Calculated properties

r2SCAN ΔSCF on r2SCAN+rVV10 geometries run on OH-terminated m-HfO2(-111) (terminal OH: 2.3 nm⁻², bridging OH: 2.3 nm⁻²), Hf atom (in C12H14Hf; bonded to 10 C, and to 2 O of the surface) of the adsorbed product of the step O-H* + O-Hf(MeCp)2(OMe)* → (O)2Hf(MeCp)2* + MeOH (earlier: Hf(MeCp)2Me(OMe) binds at O-H and loses Me as CH4), coverage = 0.76/nm2 (remark: its lab check passed, but had no case like this; the product may have lower forms; less sure for a transition metal in a compound) finished: binding energy offset of the hafnium 4f7/2 photoemission peak from the substrate's own peak = -0.04 eV, Hf 4f7/2 initial-state shift vs. the substrate line = 0.15 eV, Hf 4f7/2 XPS shift due to final-state effects, measured from the substrate's own peak = -0.19 eV